DFT results

At the rev-vdW-DF2//r2SCAN+rVV10 level, the etch step (*O)3Si(OH) + COF2(g) → (*O)3SiF + COF(OH)(g) (COF2 replacing OH) on OH-terminated α-cristobalite SiO2(101) (4.9 single silanols/nm²) (A = 1.63 nm² per surface cell) (remark: r2SCAN+rVV10 missed its lab check on barriers) shows a reaction barrier with respect to the adsorbed reactant of 1.07 eV, a saddle-point energy relative to the separated reactants of 0.71 eV and a reverse activation energy from the adsorbed products of 2.09 eV. According to r2SCAN on r2SCAN+rVV10 geometries, the reaction Si-CH3 + H2O → Si-OH + CH4 of one molecule with one Si-CH3 bond in carbon-doped oxide (SiCOH) with one CH3 for every three Si (amorphous Si30C10O55H30 model) (for the bond with the lowest-lying transition state identified) (remark: barely checked against measurements; the glass is a bond-switching model; probably about 0.2 eV too low, to judge by coupled cluster on molecules) has an Ea (from the molecule's lowest state next to the bond) of 1.81 eV. At the PBE0-D3(BJ) on r2SCAN+rVV10 geometries level, the reaction Hf-O + NH3 → Hf-NH2 + H-O of one molecule with one Hf-O bond in amorphous HfSiO4 (at one 1.97 Å bond picked for a low transition state and for a low product, with the attacked Hf bonded to 6 O, and the leaving O to 2 Hf at an angle of 107° to the bond) (remark: barely checked against measurements; a learned potential made the glass; other bonds change too; probably about 0.2 eV too low, to judge by coupled cluster on molecules; the search is unsure in glasses with a metal; includes the molecule's move from another atom, where it may react more easily; the attacked bond doesn't fully break) shows an Ea (from the molecule's lowest state next to the bond) of 1.78 eV. At the HSE06-D3(BJ)//r2SCAN+rVV10 level, the etch step (*Si)2(*SiH)SiF + HCl(g) → (*Si)(*SiH)SiClF + *SiH (HCl breaking the Si-Si back bond) on Si(100) 2×1 with both atoms of every dimer bearing one H (A = 1.18 nm² per surface cell) (remark: r2SCAN+rVV10 missed its lab check on barriers) shows a reaction barrier with respect to the adsorbed reactant of 1.44 eV, a saddle-point energy relative to the separated reactants of 1.14 eV, an activation energy of the reverse reaction of 1.51 eV and an overall barrier (largest rise from any state to a later one) of 1.44 eV. According to optB88-vdW//r2SCAN+rVV10, the reaction MoO2Cl2 → MoO2Cl* + Cl* at a full inhibitor layer of acetic acid (bound by AcOH → C2H3O2* + ½ H2; 7.6 per nm²) on bare Ru(0001) (1.57 nm² cell) (remark: not checked against measurements; the adsorbed precursor is ionized, so this holds only at about one per cell; the inhibitors move aside, over an unknown barrier) has an energy barrier with respect to the adsorbed state of 1.61 eV. According to rev-vdW-DF2//r2SCAN+rVV10, the reaction O-H* + Ru(C6H6)(chd) → O-Ru(chd)(C6H6·H)* (Ru(C6H6)(chd) = (benzene)(1,3-cyclohexadiene)ruthenium) on amorphous MoO3 with 4.1 OH per nm² (a model of molybdenum's native oxide) (1.46 nm² cell) (remark: r2SCAN+rVV10 missed its lab check on barriers; a lower path may exist; from a constrained structure, not a true saddle; its electronic state is in doubt; one patch of a glass that a learned potential made) has an energy barrier with respect to the adsorbed state of 2.20 eV and a ΔE‡ relative to the separated reactants of 0.74 eV. At the rev-vdW-DF2//r2SCAN+rVV10 level, the reaction MoOF4 → MoOF3* + F* on amorphous Si3N4 film surface with NH2 and NH site densities of 4.3 and 4.3 nm⁻², respectively (slab cell with a surface area of 1.16 nm²) (remark: r2SCAN+rVV10 missed its lab check on barriers; an electron probably moves on adsorption; its edge-sharing tetrahedra may be unusually reactive; one patch of a glass that a learned potential made; the slab has a lower form) shows an energy barrier with respect to the adsorbed state of 1.07 eV. At the rev-vdW-DF2//r2SCAN+rVV10 level, the reaction W(CO)6 → W(CO)5* + CO* at a full inhibitor layer of butanethiol (bound by BuSH → C4H9S* + ½ H2; 5.6 per nm²) on TiN (100), bare (slab cell with a surface area of 1.78 nm²) (remark: not checked against measurements; from a constrained structure, not a true saddle; its electronic state is in doubt; the inhibitors move aside, over an unknown barrier; the reference layer relaxed to a lower form) shows an energy barrier with respect to the adsorbed state of 5.88 eV. At the HSE06-D3(BJ)//r2SCAN+rVV10 level, the reaction O-H* + SiMe3(NMe2) → O-SiMe3* + HNMe2 (first ligand exchange) on amorphous HfO2 with 6.7 OH/nm² (lateral cell area of 1.19 nm²) (remark: r2SCAN+rVV10 missed its lab check on barriers; one patch of a glass that a learned potential made; the saddle covers only part of the step) shows an activation energy with respect to the adsorbed reactant of 1.08 eV, a ΔETS with reactants at infinite separation as reference of -0.16 eV, a reverse activation energy from the adsorbed products of 1.42 eV and an overall energy barrier including desorption (largest rise from any state to a later one) of 1.08 eV. At the RPBE//r2SCAN+rVV10 level, the reaction C3H8(g) → CH(CH3)2* + H* (dissociative adsorption; CH(CH3)2 goes to the Si atom and H to the C atom) at an atom of a step's edge and the lower terrace's nearest (bare C and bare Si) on 4H-polytype SiC, (0001) surface with bilayer steps, remaining dangling bonds terminated by H (lateral cell area of 2.62 nm²) (remark: r2SCAN+rVV10 missed its lab check on barriers) shows an activation energy with respect to the adsorbed reactant of 1.19 eV, a ΔETS with reactants at infinite separation as reference of 1.37 eV, an activation energy of the reverse reaction of 2.44 eV and an overall energy barrier (largest rise from any state to a later one) of 1.37 eV. At the ωB97M-V//r2SCAN+rVV10 level, the reaction O-H* + Mo(NtBu)2(NMe2)2 → O-Mo(NtBu)2(NMe2)* + HNMe2 (Mo(NtBu)2(NMe2)2 = bis(tert-butylimido)bis(dimethylamido)molybdenum) at a full inhibitor layer of bis(dimethylamino)dimethylsilane (bound by SiMe2(NMe2)2 + H* → SiC4H12N* + C2H7N; 1.8 per nm²) on amorphous Al2O3 with 7.2 OH/nm² (slab cell with a surface area of 1.11 nm²) (remark: not checked against measurements; an unconfirmed saddle; crowded by its periodic images; one patch of a glass that a learned potential made; the slab has a lower form) shows an energy barrier with respect to the adsorbed state of 1.15 eV. According to rev-vdW-DF2//r2SCAN+rVV10, the reaction BCl3 → BCl2* + Cl* (with further changes of bonds, opening one of the surface's Si-Ge bonds) on Cl-terminated Si0.5Ge0.5(100)-(2×1) (one Cl per dimer atom) (slab cell with a surface area of 1.22 nm²) (remark: r2SCAN+rVV10 missed its lab check on barriers; one random arrangement of the alloy) has an energy barrier with respect to the adsorbed state of 1.71 eV and a ΔE‡ relative to the separated reactants of 1.48 eV. At the optB88-vdW//r2SCAN+rVV10 level, the reaction AcOH → C2H3O2* + H* (by C-H scission; AcOH = acetic acid) on clean Pt(111) surface (slab cell with a surface area of 1.07 nm²) (remark: r2SCAN+rVV10 missed its lab check on barriers; its electronic state is in doubt) shows an energy barrier with respect to the adsorbed state of 1.15 eV and a ΔE‡ relative to the separated reactants of 0.46 eV. According to ωB97M-V//r2SCAN+rVV10, the reaction H* + H* → H2(g) (recombinative desorption) at two neighbouring top atoms (Ga-H and Ga-H) on H-covered GaN(0001), strained by −3.0% in its plane (H on 3 of every 4 surface atoms, 0.99 nm² slab cell) (remark: r2SCAN+rVV10 missed its lab check on barriers) has an energy barrier of 2.94 eV and a reverse activation energy from the adsorbed products of 0.47 eV. At the rev-vdW-DF2//r2SCAN+rVV10 level, the etch step *Nb + *Cl → NbCl(g) (the Nb is an adatom, and takes Cl from the terrace) on Nb(110) at a terrace loading of 0.8 Cl/nm² (A = 1.23 nm² per surface cell) (remark: not checked against measurements; its electronic state is in doubt; the saddle may be that of another motion) shows a reaction barrier of 0.41 eV and a reverse barrier from an intermediate of 0.27 eV. At the ωB97M-V//r2SCAN+rVV10 level, the reaction OH* + BuSH → SBu* + H2O (BuSH = butanethiol) on amorphous TiO2 with 4.1 OH/nm² (slab cell with a surface area of 1.46 nm²) (remark: r2SCAN+rVV10 missed its lab check on barriers; one patch of a glass that a learned potential made) shows an energy barrier with respect to the adsorbed state of 0.50 eV and a ΔE‡ relative to the separated reactants of -0.62 eV.